At the harmonic transition-state theory on r2SCAN+rVV10//rev-vdW-DF2 level, the reaction cyclo[CH2CHCHCHCHCHCHCH]* → cyclo[CCHCH2CHCHCHCHCH]* + H* on Cu(111) (remark: the same calculation in rev-vdW-DF2 missed its lab check on barriers) shows a log10 of the forward rate constant in s⁻¹ (200 °C) of -0.6, a log10 of the forward rate constant in s⁻¹ (300 °C) of 1.9, a log10 of the forward rate constant in s⁻¹ (400 °C) of 3.6 and a log10 of the backward rate constant in s⁻¹ (300 °C, per site at unit coverages) of 7.0.
At the r2SCAN+rVV10 level, tetragonal (P42/nmc) ZrO2 with Sr on 3.12% of the cation sites and compensating vacancies on 1.56% of the O sites (clamped to the polar phase's (001) plane at -3% biaxial strain, in its own lowest orientation, one quasi-random Zr31SrO63 cell) shows a density of 6.158 g/cm³ and an effective polar phonon frequency of 234 cm-1.